Calculated properties

DFT-r2SCAN predicts that Mg$_2$PaN$_3$ (space group Immm) has a formation energy from the elements of -1.42 eV/atom.
DFT-r2SCAN predicts that Sr3Al2Ge3 (space group Cmcm) has a formation energy from the elements of -0.57 eV/atom.